{"compound": "(0 0 1)-oriented rock-salt TiN surface", "system": "slab thickness = 10.5 Å", "method": "r2SCAN", "mean density of states in a window of roughly ±0.2 eV centred on EF [states/eV per atom]": 0.410}
{"compound": "SrPd2BiP", "space_group": "I4mm", "method": "r2SCAN", "mean density of states in a window of roughly ±0.2 eV centred on EF [states/eV per atom]": 0.423}
{"compound": "(1 1 1)-oriented NaTl-type ZnLi surface", "system": "slab thickness = 17.8 Å", "method": "WC", "remark": "doubtful: the k-mesh, or the interpolation on it, may be too coarse", "mean density of states in a window of roughly ±0.2 eV centred on EF [states/eV per atom]": 0.353}
{"compound": "Ti2HfCN2", "space_group": "Imm2", "system": "(010) surface, 4.3 Å film", "method": "LDA", "mean density of states in a window of roughly ±0.2 eV centred on EF [states/eV per atom]": 0.498}
{"compound": "Sn₂AuPd₂Ag", "space_group": "P3̄m1", "method": "r2SCAN", "mean density of states in a window of roughly ±0.2 eV centred on EF [states/eV per atom]": 0.251}
{"compound": "(1 0 0)-oriented Cu₆Ni surface", "space_group": "C2/m", "system": "slab thickness = 12.6 Å", "method": "MS2", "remark": "doubtful: the k-mesh, or the interpolation on it, may be too coarse", "mean density of states in a window of roughly ±0.2 eV centred on EF [states/eV per atom]": 0.457}
{"compound": "(1 1 0)-oriented γ-CuTi-type AgTi surface", "system": "slab thickness = 8.1 Å", "method": "r2SCAN", "mean density of states in a window of roughly ±0.2 eV centred on EF [states/eV per atom]": 1.098}
{"compound": "(0 0 1)-oriented CuBa₂O₃ surface", "space_group": "Immm", "system": "slab thickness = 12.9 Å", "method": "PBEsol+U", "remark": "doubtful", "mean density of states in a window of roughly ±0.2 eV centred on EF [states/eV per atom]": 0.118}
{"compound": "(1 0 0)-oriented IrTiSi₂ surface", "space_group": "Pmn2₁", "system": "slab thickness = 7.9 Å", "method": "PBEsol", "mean density of states in a window of roughly ±0.2 eV centred on EF [states/eV per atom]": 0.585}
{"compound": "rhombohedral Bi", "space_group": "R3̄m", "method": "PBE+D3(BJ)", "remark": "doubtful", "mean density of states in a window of roughly ±0.2 eV centred on EF [states/eV per atom]": 0.041}
{"compound": "(0 1 0)-oriented CuLi₂O₂ surface", "space_group": "Immm", "system": "slab thickness = 7.4 Å", "method": "PBE", "mean density of states in a window of roughly ±0.2 eV centred on EF [states/eV per atom]": 0.658}
{"compound": "(0 0 1)-oriented MnLaSi₂ surface", "space_group": "Cmcm", "system": "slab thickness = 4.0 Å", "method": "PBEsol", "mean density of states in a window of roughly ±0.2 eV centred on EF [states/eV per atom]": 0.727, "spin polarization ratio near the Fermi energy [%]": -3.18, "max. atomic spin moment ms [μB]": 2.902}